DFT results

formula, symmetry, functional, result
triclinic Cs₂In₂O₁₆Te₆, P1̄, r²SCAN, elastic stiffness C11 88.7 GPa; elastic stiffness C12 20.8 GPa; elastic stiffness C13 27.3 GPa; elastic stiffness C22 34.8 GPa; elastic stiffness C23 22.7 GPa; elastic stiffness C33 74.4 GPa
monoclinic AsPSiZn, Cc, r²SCAN, elastic stiffness C44 70.4 GPa; elastic stiffness C55 70.5 GPa; elastic stiffness C66 39.6 GPa; elastic stiffness C15 -0.8 GPa; elastic stiffness C25 1.2 GPa; elastic stiffness C35 -1.1 GPa
monoclinic C₅H₆N₃NaO₇, P2₁/m, r²SCAN+rVV10, elastic stiffness C44 18.6 GPa; elastic stiffness C55 9.1 GPa; elastic stiffness C66 8.3 GPa; elastic stiffness C15 -6.3 GPa; elastic stiffness C25 -12.7 GPa; elastic stiffness C35 -12.3 GPa
tetragonal ErSn₂Zn, P4/nmm, r²SCAN, elastic stiffness C11 118 GPa; elastic stiffness C12 56.3 GPa; elastic stiffness C13 46.5 GPa; elastic stiffness C33 95.2 GPa; elastic stiffness C44 30.4 GPa; elastic stiffness C66 55.0 GPa
rhombohedral MgO₈Pt₃, R3̄m, r²SCAN+rVV10, elastic stiffness C11 311 GPa; elastic stiffness C12 93.2 GPa; elastic stiffness C13 32.2 GPa; elastic stiffness C33 61.0 GPa; elastic stiffness C44 15.0 GPa; elastic stiffness C14 3.6 GPa
monoclinic I₆TeTl₂, P2₁/c, r²SCAN+rVV10, elastic stiffness C44 10.6 GPa; elastic stiffness C55 7.9 GPa; elastic stiffness C66 5.7 GPa; elastic stiffness C15 1.1 GPa; elastic stiffness C25 0.0 GPa; elastic stiffness C35 -2.0 GPa
tetragonal Fe₂Si₂Tb, I4/mmm, r²SCAN, elastic stiffness C11 194 GPa; elastic stiffness C12 110 GPa; elastic stiffness C13 81.9 GPa; elastic stiffness C33 246 GPa; elastic stiffness C44 78.0 GPa; elastic stiffness C66 102 GPa
TiMn6Al6, Imm2, r²SCAN, elastic stiffness C44 79.3 GPa; elastic stiffness C55 67.2 GPa; elastic stiffness C66 68.6 GPa